DFT results

AgAu₅Sn₄Sb₄ (space group P1̄, No. 2) by DFT (PBEsol) -> avg. distance from Ag to its 7 NNs 2.841 Å